Calculated properties

scalar-relativistic r2SCAN gives a pair of neutral Pt atoms in vacuum (lowest electronic state found, the interaction energy over the bare nuclei's repulsion) (remark: not checked against measurements; lacks spin-orbit coupling, which matters here) a screening function φ(1.2 Å) of 0.00173, a screening function φ(1.3 Å) of 0.00118, a screening function φ(1.4 Å) of 0.000776, a screening function φ(1.5 Å) of 0.000493, a screening function φ(1.6 Å) of 0.000295 and a screening function φ(1.8 Å) of 6.14e-05. scalar-relativistic r2SCAN gives a two-atom system of uncharged Te and Hg in free space (lowest electronic state found, the interaction energy over the bare nuclei's repulsion) (remark: not checked against measurements) a screening function φ(0.4 Å) of 0.0595, a screening function φ(0.45 Å) of 0.0468, a screening function φ(0.5 Å) of 0.0378, a screening function φ(0.6 Å) of 0.0255, a screening function φ(0.7 Å) of 0.0173 and a screening function φ(0.8 Å) of 0.0119.